ωB97M-V//r2SCAN+rVV10 run on sixfold-coordinated site on the α-AlF3 (01-12) surface, reaction Al(OiPr)2* + F* → Al vacancy + AlF(OiPr)2(g) at a top Al atom (originally bonded to 6 F), lateral cell area of 1.92 nm² (remark: not checked against measurements; a state may be metastable) finished: desorption energy of the etching product = 6.15 eV